Simulation summary

CuIrMgZn (space group Pmmm) | HSE06 hybrid DFT | density of states within about 0.2 eV of the Fermi level: 0.209 states/eV per atom | mean Fermi velocity: 8.955 10⁵ m/s
NaNbWO6 (space group P-421m), +1% biaxial strain in the (001) plane, other dimensions held | HSE06 hybrid DFT | mean distance to the nearest neighbour: 1.913 Å | shortest distance from Nb to its first shell of neighbours: 1.890 Å | longest distance from Nb to its first shell of neighbours: 2.061 Å